formula & case & theory & remark & gain in integrated IR intensity per cell, taken as that of one line of matching height [km/mol] \\
\hline
hydroxylated m-HfO₂(001) with 7.6 bridging OH/nm² & gain peak (mostly the O-H stretch of OH bonded to two Hf; the lower in wavenumber of 2 such) in the infrared difference spectrum (after less before, reacting groups only, field normal to the surface, 20 cm-1 line width) of the step O-H* + O-MoO2Cl* → (O)2MoO2* + HCl (earlier: MoO2Cl2 binds at O-H and loses Cl as HCl), cell covering 1.1 square nanometres & r²SCAN+rVV10 & not checked against measurements; the product may have lower forms & 7.9 \\
Mo(110) with no preadsorbed species & gain peak (mostly the symmetric C-H stretch of CH3 bonded to Si) in the infrared difference spectrum (after less before, reacting groups only, field normal to the surface, 20 cm-1 line width) of the step SiHMe3 → SiMe3* + H*, cell covering 1.1 square nanometres & r²SCAN+rVV10 & not checked against measurements; the product may have lower forms & 9.6 \\